When MgCa4Sr4 (I4/mmm) is calculated with r²SCAN, the density of electronic states at εF is 1.27 per eV per atom.